formula	space group	method	plasma frequency [eV]	root-mean-square Fermi velocity [×10⁵ m/s]	ρ0 × λ [×10⁻¹⁶ Ω m²]	lowest plasma frequency ωp [eV]	max. plasma freq. [eV]	resistivity scaling figure of merit ρλ for the best axis [×10⁻¹⁶ Ω m²]
orthorhombic Co2Pt7	Fmmm, orthorhombic	DFT (r2SCAN)	6.05	5.06	7.89	5.09	6.67	6.59
tetragonal Ba5Au2In	I4/mcm, tetragonal	DFT (r2SCAN)	1.65	2.17	42.7	1.37	1.78	38.1
tetragonal TiW	P4/nmm, tetragonal	DFT (r2SCAN)	5.17	4.42	8.79	4.27	5.56	7.72
Mn5Ge	Cmmm	DFT (r2SCAN)	3.65	3.25	13.8	3.20	3.95	11.9
Ni3Zn5	Cmmm	DFT (r2SCAN)	5.40	5.59	11.1	4.65	6.20	9.34
tetragonal Ir4PdAl5	P4/mmm, tetragonal	DFT (r2SCAN)	4.51	9.17	23.5	4.19	5.09	19.4
monoclinic Ti4In5Al2	P2/m, monoclinic	DFT (r2SCAN)	1.51	2.00	46.6	0.80	1.93	31.5
monoclinic BaSr2Pt	Cc, monoclinic	DFT (r2SCAN)	1.79	2.79	46.5	1.60	1.97	40.5
orthorhombic HfNbB2	Amm2, orthorhombic	DFT (r2SCAN)	4.86	5.75	12.5	3.43	6.73	6.71
rhombohedral ZrRh4Zn3	R-3m, rhombohedral	DFT (r2SCAN)	4.58	5.18	12.6	4.20	4.76	11.9
tetragonal FeCo2NiN	P4/mmm, tetragonal	DFT (r2SCAN)	3.38	2.60	12.7	3.37	3.39	12.6
orthorhombic Zr3Ni4Si4	Immm, orthorhombic	DFT (r2SCAN)	1.74	2.91	59.9	1.14	1.98	49.4